First-principles data

| Formula | Symmetry | System | Functional | Remark | Result | experimental value |
|---|---|---|---|---|---|---|
| monoclinic SnZnY2O6 | C2/m | - | DFT (PBEsol) | - | directional harmonic mean hole mass ⟨1/mh*⟩⁻¹ 0.966 m0 | - |
| monoclinic ordered Cd0.125Hg0.375Mg0.5S0.25Se0.75 | Cm | +1% strain applied along the [010] axis | DFT (r2SCAN) | - | directional harmonic mean hole mass ⟨1/mh*⟩⁻¹ 0.284 m0; energy relative to the unstrained structure 0.351 meV per atom; uniaxial stress σ (positive in tension) 0.440 GPa | - |
| monoclinic SnMgP2O8 | C2/m | -1% (010) biaxial strain | DFT (PBEsol) | doubtful | directional harmonic mean hole mass ⟨1/mh*⟩⁻¹ 1.948 m0 | - |
| tetragonal ordered Mg0.5Cd0.25Hg0.25Te | I-4 | +3% (001) biaxial strain | WC | - | directional harmonic mean hole mass ⟨1/mh*⟩⁻¹ 0.244 m0 | - |
| rhombohedral Ga2Al5P6As | R3m | external pressure of 4 GPa | DFT (PBEsol) | - | directional harmonic mean hole mass ⟨1/mh*⟩⁻¹ 0.381 m0 | - |
| trigonal BAl2N2As | P3m1 | - | WC | - | directional harmonic mean hole mass ⟨1/mh*⟩⁻¹ 0.328 m0 | - |
| LuLiSSe | C2/m | - | TM | doubtful | directional harmonic mean hole mass ⟨1/mh*⟩⁻¹ 0.483 m0 | - |
| orthorhombic HgInLaS3 | Cmcm | +0.5% strain applied along the [100] axis | DFT (PBEsol) | - | directional harmonic mean hole mass ⟨1/mh*⟩⁻¹ 0.515 m0; energy relative to the unstrained structure 0.054 meV per atom; uniaxial stress σ (positive in tension) 0.143 GPa | - |
| trigonal ordered Mg0.5Cd0.5BeS2 | P3m1 | - | WC | - | directional harmonic mean hole mass ⟨1/mh*⟩⁻¹ 0.570 m0 | - |
| InGa2S3 | C2/m | - | r2SCAN+D3(BJ) | - | directional harmonic mean hole mass ⟨1/mh*⟩⁻¹ 1.312 m0 | - |
| rhombohedral BiInSe2 | R3m | +1% strain applied along the [1-100] axis | rSCAN | - | directional harmonic mean hole mass ⟨1/mh*⟩⁻¹ 0.242 m0 | - |
| triclinic C18H10Cl2O2Te2 | P-1 | - | r2SCAN+D3(BJ) | doubtful | directional harmonic mean hole mass ⟨1/mh*⟩⁻¹ 3.352 m0 | - |
| monoclinic C2H6Zn | P2_1/c | external pressure of 3 GPa | r2SCAN+D4 | doubtful | directional harmonic mean hole mass ⟨1/mh*⟩⁻¹ 1.659 m0 | - |
| monoclinic C6H6N2O4S | Cc | - | HSE06+D3 | doubtful | directional harmonic mean hole mass ⟨1/mh*⟩⁻¹ 2.934 m0 | - |
| tetragonal SnAg2BeSe4 | I-4 | - | DFT (PBEsol) | - | directional harmonic mean hole mass ⟨1/mh*⟩⁻¹ 0.183 m0 | - |
| cubic LiRb2AsF6 | Fm-3m | under uniaxial strain of -3.6% in the [001] direction, other dimensions fixed | DFT (r2SCAN) | doubtful | directional harmonic mean hole mass ⟨1/mh*⟩⁻¹ 2.293 m0 | - |
| CuPN2 | I-42d | - | DFT (PBEsol) | - | directional harmonic mean hole mass ⟨1/mh*⟩⁻¹ 1.743 m0 | - |
| monoclinic dibarium silicate (Ba2SiO4) | P2_1/m | -3.6% (100) biaxial strain | DFT (PBEsol) | doubtful: two programs disagree under PBEsol | directional harmonic mean hole mass ⟨1/mh*⟩⁻¹ 6.319 m0; energy relative to the unstrained structure 13.33 meV per atom | - |
| cubic perovskite potassium manganese trichloride | - | external pressure of 4 GPa | hybrid DFT (HSE06) | - | directional harmonic mean hole mass ⟨1/mh*⟩⁻¹ 1.012 m0; maximum atom-resolved spin moment 4.491 Bohr magnetons | KMnCl3 (orthorhombic, Pnma) at ambient pressure: ordered moment 3.78 μB (for Mn, 1.4 K) |
| Ga5Al3Te3Se5 | P3m1 | +2.4% shear strain between [11-20] and [1-100] | rev-vdW-DF2 | - | directional harmonic mean hole mass ⟨1/mh*⟩⁻¹ 0.273 m0; energy relative to the unstrained structure 1.470 meV per atom; σ_shear 0.726 GPa | - |
| rhombohedral lead zirconium oxide (PbZrO3) | R-3c | - | DFT (LDA) | - | directional harmonic mean hole mass ⟨1/mh*⟩⁻¹ 0.697 m0 | - |
| LuBiH2O2S2 | Pm | - | HLE16 | doubtful | directional harmonic mean hole mass ⟨1/mh*⟩⁻¹ 1.663 m0 | - |
| tetragonal Mg4Sb2S | I4/mmm | - | r2SCAN+SOC | - | directional harmonic mean hole mass ⟨1/mh*⟩⁻¹ 0.234 m0 | - |
| pyrite-type SiN2 | - | -2.4% (001) biaxial strain | SCAN+rVV10 | - | directional harmonic mean hole mass ⟨1/mh*⟩⁻¹ 0.714 m0; energy relative to the unstrained structure 25.72 meV per atom; average in-plane stress (σxx + σyy)/2 (tensile > 0) -23.75 GPa | - |
| CdCoC4N4Se4 | I-4 | - | HISS | - | directional harmonic mean hole mass ⟨1/mh*⟩⁻¹ 2.200 m0; maximum atom-resolved spin moment 2.536 Bohr magnetons | - |
| orthorhombic HfSrBaS4 | Cmmm | - | vdW-DF3-opt2 | doubtful | directional harmonic mean hole mass ⟨1/mh*⟩⁻¹ 0.840 m0 | - |
| Ge6SnSi3C6 | Pm | -1% biaxial strain in the (001) plane | DFT (PBEsol) | doubtful: the gap is so narrow that the bands may be inverted | directional harmonic mean hole mass ⟨1/mh*⟩⁻¹ 0.478 m0 | - |
| orthorhombic GeClI | Pnma | fixed SnClI cell | DFT (LDA) | doubtful | directional harmonic mean hole mass ⟨1/mh*⟩⁻¹ 0.888 m0 | - |
| monoclinic ordered In0.75Ga0.25TaO4 | C2 | fixed In3GaV4O16 cell | DFT (r2SCAN) | - | directional harmonic mean hole mass ⟨1/mh*⟩⁻¹ 2.378 m0 | - |
| monoclinic C6H6N2O4Se | Cc | - | r2SCAN+D3(BJ) | doubtful | directional harmonic mean hole mass ⟨1/mh*⟩⁻¹ 2.650 m0 | - |
| monoclinic C6H8N2O2 | P2_1/c | - | rVV10 | - | directional harmonic mean hole mass ⟨1/mh*⟩⁻¹ 2.849 m0 | - |
| monoclinic ordered Sn0.25Ge0.75O2 | C2/m | under uniaxial strain of +2% in the [100] direction, other dimensions fixed | DFT (r2SCAN) | - | directional harmonic mean hole mass ⟨1/mh*⟩⁻¹ 1.410 m0; energy relative to the unstrained structure 3.156 meV per atom; uniaxial stress σ (positive in tension) 5.612 GPa | - |